[r2SCAN] TaAl28 [I-43m, cubic]: interband imaginary permittivity ε″ at 0.5 eV = 330, interband imaginary permittivity ε″ at 0.75 eV = 216, interband imaginary permittivity ε″ at 1 eV = 143, interband imaginary permittivity ε″ at 1.25 eV = 99, interband imaginary permittivity ε″ at 1.5 eV = 68, interband imaginary permittivity ε″ at 2 eV = 31
[r2SCAN] Hf4Ni3As8 [P-4m2, tetragonal]: DOS at the Fermi level = 0.26 per eV per atom
[r2SCAN] SrBi2O6 [P-31m, trigonal]: bulk modulus divided by modulus of rigidity = 2.19, longitudinal wave speed cL = 4.38 km s⁻¹, transverse speed of sound = 2.33 km s⁻¹, average speed of sound = 2.61 km s⁻¹, TD = 308 K, minimum lattice thermal conductivity κ_min = 0.79 W/m-K
[r2SCAN] Rh4Zn3As [P4/mmm]: atomic volume = 13 Å3/atom
[r2SCAN+rVV10] Ba2BiPaS6 [C2/m, monoclinic]: atomic volume = 28 Å3/atom
[r2SCAN] WPdPt [Imm2, orthorhombic]: Drude plasma energy ħΩ_p = 5.56 eV, rms electron group velocity at EF = 5.74 ×10⁵ m/s, ρ0λ product = 9.86 ×10⁻¹⁶ Ω m², minimum unscreened plasma frequency = 3.52 eV, largest principal plasma frequency = 7.39 eV, product of resistivity and electron mean free path along the most favourable axis = 5.94 ×10⁻¹⁶ Ω m²
[r2SCAN] Ca3Ga2Ge2 [C2/m, monoclinic] (remark: metallic, and in good metals electrons carry most of the heat): bulk modulus divided by modulus of rigidity = 1.39, longitudinal wave speed cL = 4.94 km s⁻¹, transverse speed of sound = 3.00 km s⁻¹, average speed of sound = 3.31 km s⁻¹, TD = 341 K, minimum lattice thermal conductivity κ_min = 0.73 W/m-K
[r2SCAN] CaCo2SiP [I4mm] (remark: metallic, and in good metals electrons carry most of the heat): carrier thermal conductivity at room temperature according to the Wiedemann–Franz law = 40 W/m-K, bulk modulus divided by modulus of rigidity = 1.25, longitudinal wave speed cL = 6.75 km s⁻¹, transverse speed of sound = 4.20 km s⁻¹, average speed of sound = 4.63 km s⁻¹, TD = 568 K, minimum lattice thermal conductivity κ_min = 1.4 W/m-K